Calculations on tetrakis(dimethylamido)hafnium adsorbed on a full inhibitor layer of (3-aminopropyl)triethoxysilane (bound by APTES → SiC7H18NO2* + C2H5O*; 1.3 per nm²), less one molecule per cell, on clean tungsten (110) surface (1.48 nm² periodic slab, gas held at 10 Pa) with transition-state theory on optB88-vdW//r²SCAN+rVV10 (remark: not checked against measurements; the inhibitors move aside, over an unknown barrier; with estimated vibrations) yield a log₁₀ of the equilibrium fractional surface coverage of the undissociated molecule at 250 °C, reactions excluded of 0.0.